Computed values

Task: estimate the transition-state theory on rev-vdW-DF2//r2SCAN+rVV10 result for the reaction toluidine → C7H8N* + H* (by C-H scission; toluidine = p-toluidine) on clean Ru(0001) surface (1.01 nm² cell, gas at 10 Pa) (remark: this method missed its lab check on sticking probabilities; assumes that the H is carried off).
Answer: log₁₀ of the net reaction rate per surface site (s⁻¹) at 150 °C, side reactions ignored 4.3, log₁₀ of the net reaction rate per surface site (s⁻¹) at 250 °C, side reactions ignored 4.3, log₁₀ of the net reaction rate per surface site (s⁻¹) at 350 °C, side reactions ignored 4.3 and log₁₀ of the net reaction rate per surface site (s⁻¹) at 450 °C, side reactions ignored 4.3

Q: What does transition-state theory on optB88-vdW//r2SCAN+rVV10 give for the reaction Mo(NMe2)4 → C8H23MoN4* + H* (by C-H scission; Mo(NMe2)4 = tetrakis(dimethylamido)molybdenum) at a full inhibitor layer of acetic acid (bound by AcOH → C2H3O2* + ½ H2; 7.4 per nm²), less one molecule per cell, on clean W(110) surface (1.48 nm² cell, gas at 10 Pa) (remark: not checked against measurements; a product has no bond to the surface, and might desorb; an unconfirmed saddle; the inhibitors move aside, over an unknown barrier; with estimated vibrations)?
A: The log₁₀ of the net reaction rate per surface site (s⁻¹) at 150 °C, side reactions ignored is -25.3, the log₁₀ of the net reaction rate per surface site (s⁻¹) at 250 °C, side reactions ignored is -21.7 and the log₁₀ of the net reaction rate per surface site (s⁻¹) at 350 °C, side reactions ignored is -19.2.

Q: What does transition-state theory on rev-vdW-DF2//r2SCAN+rVV10 give for the reaction SiMe2(nOct)(NMe2) → SiMe2(nOct)* + NMe2* (SiMe2(nOct)(NMe2) = (dimethylamino)dimethyl(octyl)silane) on clean Cu(111) surface (1.48 nm² cell, gas at 10 Pa) (remark: this method missed its lab check on sticking probabilities; crowded by its periodic images; the product can fall back, so it assumes a further step that takes 1 s; with estimated vibrations)?
A: The log₁₀ of the net reaction rate per surface site (s⁻¹) at 150 °C, side reactions ignored is -9.8, the log₁₀ of the net reaction rate per surface site (s⁻¹) at 250 °C, side reactions ignored is -10.8, the log₁₀ of the net reaction rate per surface site (s⁻¹) at 350 °C, side reactions ignored is -11.9 and the log₁₀ of the net reaction rate per surface site (s⁻¹) at 450 °C, side reactions ignored is -12.7.

Task: estimate the transition-state theory on optB88-vdW//r2SCAN+rVV10 result for the reaction [C4H9S]* + MoCl5 → Cl* + [C4H9S]MoCl4 at a full inhibitor layer of butanethiol (bound by BuSH + OH* → C4H9S* + H2O; 5.6 per nm²) on model native oxide of Cu: Cu2O(100), bridging OH coverage 5.6 per nm² (1.43 nm² cell, gas at 10 Pa) (remark: not checked against measurements; a higher saddle may lie on the way; a surface atom is drawn up, over an unknown barrier; from a constrained structure, not a true saddle; includes a rearrangement of the surface; other bonds change too; the adsorbed precursor is ionized, so this holds only at about one per cell; the top may be a constrained point on the way into the layer; with estimated vibrations).
Answer: log₁₀ of the net reaction rate per surface site (s⁻¹) at 250 °C, side reactions ignored -21.2, log₁₀ of the net reaction rate per surface site (s⁻¹) at 400 °C, side reactions ignored -16.4 and log₁₀ of the net reaction rate per surface site (s⁻¹) at 550 °C, side reactions ignored -13.4

Q: What does transition-state theory on HSE06-D3(BJ)//r2SCAN+rVV10 give for the reaction N-H* + Ru(EtCp)(dmpd) → N-Ru(dmpd)* + EtCpH (Ru(EtCp)(dmpd) = (2,4-dimethylpentadienyl)(ethylcyclopentadienyl)ruthenium) at a full inhibitor layer of acetic acid (bound by AcOH + NH2* → C2H3O2* + NH3; 4.3 per nm²), less one molecule per cell, on amorphous Si3N4 with 4.3 NH2 and 4.3 NH per nm² (1.16 nm² cell, gas at 10 Pa) (remark: not checked against measurements; a spectator ligand has slipped on or left its metal; its edge-sharing tetrahedra may be unusually reactive; one patch of a glass that a learned potential made; the slab has a lower form; with estimated vibrations)?
A: The log₁₀ of the net reaction rate per surface site (s⁻¹) at 150 °C, side reactions ignored is -28.8, the log₁₀ of the net reaction rate per surface site (s⁻¹) at 250 °C, side reactions ignored is -23.8 and the log₁₀ of the net reaction rate per surface site (s⁻¹) at 350 °C, side reactions ignored is -20.4.

Q: What does transition-state theory on ωB97M-V//r2SCAN+rVV10 give for the reaction [C7H5O2]* + Ru(tmm)(CO)3 → [C7H5O2]Ru(tmm)(CO)2* + CO (Ru(tmm)(CO)3 = tricarbonyl(trimethylenemethane)ruthenium) at a full inhibitor layer of benzoic acid (bound by PhCOOH + OH* → C7H5O2* + H2O; 0.7 per nm²) on methylated amorphous SiO2 with 2.8 Si-CH3/nm² and 1.4 OH/nm² (model of SiOCH) (1.45 nm² cell, gas at 10 Pa) (remark: not checked against measurements; an unconfirmed saddle; one patch of a glass that a learned potential made; the slab may have a lower form; with estimated vibrations)?
A: The log₁₀ of the net reaction rate per surface site (s⁻¹) at 150 °C, side reactions ignored is -15.0, the log₁₀ of the net reaction rate per surface site (s⁻¹) at 250 °C, side reactions ignored is -12.3 and the log₁₀ of the net reaction rate per surface site (s⁻¹) at 350 °C, side reactions ignored is -10.4.

Task: estimate the transition-state theory on r2SCAN+rVV10 result for the reaction O-H* + HfI4 → O-HfI3* + HI at a full inhibitor layer of trimethoxy(propyl)silane (bound by Si(nPr)(OMe)3 + H* → SiC5H13O2* + CH4O; 2.5 per nm²), less one molecule per cell, on amorphous HfO2 surface with an OH density of 6.7 nm⁻² (1.19 nm² cell, gas at 10 Pa) (remark: not checked against measurements; from a constrained structure, not a true saddle; one patch of a glass that a learned potential made; the constraint may raise the top; the true top may be higher; with estimated vibrations).
Answer: log₁₀ of the net reaction rate per surface site (s⁻¹) at 150 °C, side reactions ignored -0.8, log₁₀ of the net reaction rate per surface site (s⁻¹) at 250 °C, side reactions ignored 0.3 and log₁₀ of the net reaction rate per surface site (s⁻¹) at 350 °C, side reactions ignored -0.1

Task: estimate the transition-state theory on r2SCAN+rVV10 result for the reaction O-H* + Ru(EtCp)2 → O-Ru(EtCp)* + EtCpH (Ru(EtCp)2 = bis(ethylcyclopentadienyl)ruthenium) at a full inhibitor layer of bis(dimethylamino)dimethylsilane (bound by SiMe2(NMe2)2 + H* → SiC4H12N* + C2H7N; 2.3 per nm²) on hydroxylated ZrO2(-111) in the monoclinic phase, with 4.5 bridging OH/nm² (1.33 nm² cell, gas at 10 Pa) (remark: not checked against measurements; from a constrained structure, not a true saddle; the final products' energy is unknown; the reference layer relaxed to a lower form; with estimated vibrations).
Answer: log₁₀ of the net reaction rate per surface site (s⁻¹) at 150 °C, side reactions ignored -75.2, log₁₀ of the net reaction rate per surface site (s⁻¹) at 250 °C, side reactions ignored -61.2 and log₁₀ of the net reaction rate per surface site (s⁻¹) at 350 °C, side reactions ignored -51.6